Simulation summary

With HISS, we obtain for H_i near the a-HfO2/a-SiO2 interface (4.0 Å inside a-HfO2 from interface 2, coordinated by 1 O (q = +1) or 3 Hf (q = -1)) (remark: one site in one model; shallow levels aren't counted; its depth differs with its charge) a stable charge state at the a-HfO2 VBM of 1 e and a most stable charge state when E_F lies at the CBM of a-HfO2 of -1 e.
With HISS, we obtain for H_i near the a-HfO2/a-Al2O3 interface (0.3 Å inside a-Al2O3 from interface 2, coordinated by 1 O (q = +1) or 2 Hf (q = -1)) (remark: one site in one model; shallow levels aren't counted; its depth differs with its charge) a stable charge state at the a-HfO2 VBM of 1 e and a most stable charge state when E_F lies at the CBM of a-HfO2 of -1 e.